According to r²SCAN, O8 Sr3 Ta2 (space group C2/c, no. 15) has a hole mass (at 4° from [101]) of 3.4 m_e and a hole mass (at 2° from [10−1]) of 19 m_e.

At the r²SCAN level, SrTe3O8 (space group P42/m) shows a hole mass (in the ab plane) of 4.2 m_e and a hole mass (along c) of 0.43 m_e.

At the r2SCAN+rVV10 level, Al2 Br8 Pt1 (space group C2/m, no. 12) shows a hole mass (at 2° from a) of 5.2 m_e, a hole mass (along b) of 15 m_e and a hole mass (at 2° from the normal to the ab plane) of 18 m_e.

At the r2SCAN+rVV10 level, Ac1 La2 Rb3 Se6 (space group C2/m, no. 12) shows a hole mass (along b) of 0.96 m_e, a hole mass (along a) of 0.97 m_e and a hole mass (normal to the ab plane) of 3.5 m_e.

At the r²SCAN level, roterbärite (BiCuPdSe3) shows a hole mass (along c) of 0.94 m_e, a hole mass (along b) of 1.0 m_e and a hole mass (along a) of 1.0 m_e.

According to r²SCAN, F6 Na1 Rb2 Tc1 (space group I4/mmm, no. 139) has a hole mass (in the ab plane) of 9.7 m_e.

According to r²SCAN, Ca1 Na2 S4 Te1 (space group Imma, no. 74) has a hole mass (along c) of 0.41 m_e, a hole mass (along b) of 0.96 m_e and a hole mass (along a) of 2.2 m_e.

At the r²SCAN level, Ac2 Li1 Nb1 O6 (space group P21/c, no. 14) shows a hole mass (along b) of 4.2 m_e, a hole mass (at 15° from c) of 4.3 m_e and a hole mass (at 15° from the normal to the bc plane) of 5.6 m_e.

At the r²SCAN level, K1 O8 S2 Sc1 (space group P-3m1, no. 164) shows a hole mass (in the ab plane) of 4.2 m_e and a hole mass (along c) of 4.6 m_e.

According to r2SCAN+rVV10, C2H6PONSCl2 (space group P-1, no. 2) has a hole mass (at 7° from b) of 1.8 m_e, a hole mass (at 5° from a) of 8.3 m_e and a hole mass (at 3° from the normal to the ab plane) of 47 m_e.

At the r²SCAN level, Al1 Li4 O6 Sb1 (space group C2, no. 5) shows a hole mass (at 9° from [101]) of 1.2 m_e, a hole mass (at 9° from [10−1]) of 4.1 m_e and a hole mass (along b) of 4.2 m_e.

According to r2SCAN+rVV10, Cl8 Hf1 Zn2 (space group C2/m, no. 12) has a hole mass (along b) of 0.86 m_e, a hole mass (at 8° from c) of 4.0 m_e and a hole mass (at 8° from the normal to the bc plane) of 20 m_e.

According to r²SCAN, Br1 O1 Pr1 (space group P4/nmm, no. 129) has a hole mass (in the ab plane) of 2.1 m_e and a hole mass (along c) of 1.4 m_e.

At the r2SCAN+rVV10 level, C13H11Cl2NO4 (space group P-1, no. 2) shows a hole mass (at 8° from the normal to the bc plane) of 8.5 m_e and a hole mass (at 7° from b) of 22 m_e.

According to r²SCAN, Cu2MnTiS4 (space group I-42m) has a hole mass (in the ab plane) of 3.0 m_e and a hole mass (along c) of 1.9 m_e.

At the r²SCAN level, O3 Se1 Sr1 (space group Pnma, no. 62) shows a hole mass (along c) of 1.2 m_e and a hole mass (along b) of 3.6 m_e.